First-principles data

Crystal; Space group; System; Theory; Remark; Result
trigonal BrClH₂O₂PbSr; P3m1, #156; +0.8% uniaxial strain parallel to [112̄0]; DFT-HSE06; -; average electron effective mass 0.51 m_e
orthorhombic As₂ReTi; Pmc2₁, #26; -; DFT-PBEsol; -; E_f -0.46 eV atom⁻¹
orthorhombic Br₃I₃K₂S; Fmm2, #42; -; DFT-HSE06; -; calculated VBM–CBM gap 1.52 eV
rhombohedral Bi₂Sr₃Te₆; R3̄m, #166; -; MACE-MPA-0+D3(BJ) (machine-learned potential); -; E_f -1.04 eV atom⁻¹
cubic AuLa; Pm3̄m, #221; -; DFT-PBEsol; -; bulk modulus K 76 GPa
monoclinic C₅H₁₂N₂S; P2₁/c, #14; pressurized to 1 GPa; r2SCAN+D3(BJ); -; "lattice constant b 9.558 Å; c lattice constant 7.797 Å; theoretical density 1.353 g cm⁻³; mean nearest-neighbor separation 1.119 Å; minimum distance from N to its nearest neighbors 1.022 Å; first-shell N bond distance (max.) 1.022 Å"
Ti10Zn8GaGe; I4/mmm; -; PET-MAD-S 1.6 (machine-learned potential); -; volume 15.2 Å³/atom
Y3Ga3In2N8; P2/m; -; DFT-HSE06; -; calculated lowest direct bandgap 2.398 eV
monoclinic ScSe₄Tl₂Y; P2/m, #10; -; LDA (VWN); -; reciprocal of the direction-averaged inverse hole effective mass 0.242 m_e
rhombohedral IrNi₃V₄; R3̄m, #166; pressurized to 4.5 GPa; DFT-r2SCAN; doubtful; volume 12.3 Å³/atom
trigonal O₆PbSrTe; P312, #149; -; DFT-PBEsol; -; average electron effective mass 0.40 m_e
CH6F6N3As; R-3m; at 6 GPa; HSE06+D3(BJ); -; minimum optical phonon frequency ω_min at the Γ point (imaginary modes negative) 88.50 cm-1
GaSb4P2As3; R3m; -; SCAN+rVV10; doubtful: it includes the strain energy of another functional's geometry; E_f 0.16 eV atom⁻¹
β-BeO; -; ε_biax = +3% in the (100) plane; DFT-r2SCAN; -; average electron effective mass 0.55 m_e
rhombohedral BaGa₂O₆Pb; R3̄, #148; -; DFT-r2SCAN; -; average electron effective mass 0.40 m_e
cubic CdO₆Pb₂Se; Fm3̄m, #225; -; DFT-PBEsol; -; E_f -0.90 eV atom⁻¹
orthorhombic AlBa₂Pd₂; Fdd2, #43; -; PET-OMat-S (machine-learned potential); without LO-TO splitting; top zone-centre optical mode 260 cm-1
tetragonal Cr₃Re₄; I4/mmm, #139; -; MS2; -; density of states N(E) averaged over approximately EF ± 0.2 eV 0.917 states/eV per atom
cubic BiBr₆Cs₂In; Fm3̄m, #225; ε_biax = -2% in the (001) plane; B3LYP; -; calculated VBM–CBM gap 1.47 eV
tetragonal Sb₂TaTi₅; P4̄m2, #115; +2% uniaxial strain parallel to [001]; DFT-r2SCAN; doubtful: the average over energy may be far from the value at the Fermi level itself, and can even change the other way; density of states N(E) averaged over approximately EF ± 0.2 eV 1.479 states/eV per atom
tetragonal AuNi₉Sn₂; P4/mmm, #123; -; DFT-PBEsol; -; "density of states N(E) averaged over approximately EF ± 0.4 eV 1.192 states/eV per atom; spin polarisation of the electronic states near the Fermi level -25.32 %; VRH shear modulus G 75.13 GPa; Hill Young's modulus EH 199.8 GPa; elastic stiffness coefficient c11 258.0 GPa; elastic stiffness coefficient c12 165.8 GPa"
triclinic AsP₂Sr; P1̄, #2; -; DFT-HSE06; -; volume 23.5 Å³/atom
rhombohedral NiRu₃Zr₂; R3̄m, #166; -; SevenNet-l3i5 (machine-learned potential); -; minimum optical phonon frequency ω_min at the Γ point (imaginary modes negative) 32.48 cm-1
orthorhombic Ga₂HfMg₂Rh₂Zr; Fmm2, #42; -; BEEF-vdW; -; density of states N(E) averaged over approximately EF ± 0.4 eV 0.505 states/eV per atom
tetragonal Al₃Mo₂; I4/mmm, #139; pressurized to 4.5 GPa; PBEsol+DMFT; -; "largest screened d-shell local moment in the paramagnetic phase 0.095 Bohr magnetons; maximum equal-time d-shell moment 1.736 Bohr magnetons; QP mass enhancement 1.105"
hexagonal K₂NbS₄V; P6̄m2, #187; -; DFT (LDA); without LO-TO splitting; top zone-centre optical mode 446 cm-1
tetragonal Ga₂Ir₃V; P4/mmm, #123; pressurized to 5 GPa; DFT-PBEsol; -; "elastic stiffness coefficient c44 129.3 GPa; Poisson's ratio (Voigt–Reuss–Hill average) 0.323; polycrystalline longitudinal sound velocity 5.251 km s⁻¹; aggregate shear-wave velocity VS 2.683 km s⁻¹; Debye temperature (elastic) 376.7 K"
orthorhombic GaO₄V; Pnc2, #30; -; DFT-r2SCAN; doubtful; reciprocal of the direction-averaged inverse hole effective mass 2.444 m_e
cubic AgCl₆FrKLu; F4̄3m, #216; -; DFT-PBEsol; -; "refractive index at 193 nm 2.153; optical extinction coefficient at a wavelength of 193 nm 1.069; n_avg (long-wavelength limit, mean over directions) 1.817; birefringence (ne − no) 0.000"
tetragonal O₃SnSr; -; -3.6% uniaxial strain parallel to [110]; rMS-RPBEl; doubtful; reciprocal of the direction-averaged inverse hole effective mass 1.426 m_e
CdSn3O4; P4mm; -; rev-vdW-DF2; -; E_f -1.26 eV atom⁻¹
ilmenite-type CuO₃V; R3̄, #148; -; DFT-r2SCAN; -; E_f -1.96 eV atom⁻¹